DFT results

[ωB97X-D3(BJ)] gaseous (CF3)2C=CH2⁻, doublet, anion of: hexafluoroisobutene: sum of Hirshfeld atomic charges in the CH2 group = -0.26 e, Hirshfeld charge of the least positive C atom among those carrying no H = -0.28 e, maximum Hirshfeld charge on a single C atom with no attached H = 0.16 e, lowest F Hirshfeld atomic charge = -0.16 e, maximum Hirshfeld atomic charge q_max(F) = -0.11 e, spin population (Hirshfeld) of the CH2 moiety = 0.61